r²SCAN+rVV10 run on Y,Ga-codoped polar orthorhombic (Pca2_1) ZrO2 with Y on 6.25% and Ga on 6.25% of the cation sites and compensating vacancies on 3.12% of the O sites, fully relaxed, single Zr28Y2Ga2O62 SQS finished: V/N_cation = 34.00 Å^3, average anion off-centering along the polar direction, relative to the fluorite sites = 0.227 Å